First-principles data

Task: estimate the r²SCAN+rVV10 result for MnIr (101) [P4/mmm] on top of Ti₃O (101̄0) [P3̄1c].
Answer: ideal work of separation 4.14 J/m2, shortest film–substrate distance 2.29 Å and contact potential difference V_CPD 1.80 eV